Simulation summary

## orthorhombic Sc6SiS4 [Cmcm, no. 63]
r2SCAN+rVV10 results
calculated band gap: 0.00 eV

## Hf2SnN MAX phase, Mo at infinite dilution
DFT-r2SCAN results
heat of solution of Mo: 0.26 eV
heat of solution of Mo at saturation: 0.41 eV
change of volume by one atom of Mo: -3.4 Å³

## rhombohedral BiCdO3 [R3, no. 146]
r2SCAN+rVV10 results
formation energy: -1.21 eV per atom

## rhombohedral Mg2RhCu3 [R-3m, no. 166]
optB86b-vdW results
formation energy: -0.21 eV per atom